{"formula": "orthorhombic Mg2Cu", "sg": "Fddd", "case": "slab: large", "xc": "r2SCAN", "remark": "−1.92 eV and −1.51 eV on other faces", "ΔE_ads(OH) at the r²SCAN level [eV]": -1.91}
{"formula": "monoclinic SrSi8As3 (100) surface", "sg": "C2/m", "xc": "r2SCAN", "ΔE_ads(OH) at the r²SCAN level [eV]": -2.79}
{"formula": "CsPd6Ir3Te18", "sg": "P-31m", "case": "(0001) surface, slab: large", "xc": "r2SCAN", "ΔE_ads(OH) at the r²SCAN level [eV]": 0.43, "ΔE_ads(OOH) at the r²SCAN level [eV]": 3.54, "E_ads(OH) − E_ads(OOH) (r2SCAN) [eV]": -3.11}